Relaxed structures from a DFT study of the gas-phase oxidative addition Ir(MeCp) + GeH4 → IrH(GeH3)(MeCp)

They can include metastable forms and fragments. Learned potentials proposed many of the starting structures.

A free molecule (6 C, 1 Ge, 11 H and 1 Ir atoms, singlet), relaxed in ωB97X-D3(BJ):
19
pbc="F F F"
Ir 0.026 -0.737 -0.832
C 0.885 1.77 0.891
H 0.002 2.351 0.59
H 1.706 2.006 0.199
H 1.18 2.084 1.906
C 0.583 0.304 0.867
C 1.564 -0.772 0.742
H 2.625 -0.636 0.54
C 0.874 -1.992 0.84
H 1.303 -2.986 0.722
C -0.526 -1.705 1.113
H -1.31 -2.454 1.228
C -0.695 -0.313 1.206
H -1.622 0.221 1.41
Ge -1.569 0.586 -2.085
H -2.729 1.147 -1.216
H -2.255 -0.267 -3.187
H -0.985 1.814 -2.821
H 0.944 -0.418 -2.115
